First-principles data

MoO₂(C₂H₄)F* dissociation into MoO₂F* and C₂H₄* on Mo(110) | harmonic transition-state theory on rev-vdW-DF2 (remark: this method missed its lab check on barriers) | log10 of the forward rate constant in s⁻¹ at 200 °C: 7.7 | log10 of the forward rate constant in s⁻¹ at 300 °C: 8.7 | log10 of the forward rate constant in s⁻¹ at 400 °C: 9.5 | log10 of the reverse reaction rate per site in s⁻¹ at unit coverages and 300 °C: 5.8